Computed values

| formula | space group | system | theory | density of states within about 0.4 eV of the Fermi energy [states/eV per atom] | electron spin polarization in an energy window around E_F [%] | M_tot per cell [Bohr magnetons] | highest spin magnetic moment among all atomic sites [Bohr magnetons] |
|---|---|---|---|---|---|---|---|
| CoPt6In | Pmmm, no. 47 | iron atom occupying a cobalt lattice site, on 1 of 4 sublattice sites | PBEsol | 0.926 | 7.72 | 0.884 | 3.279 |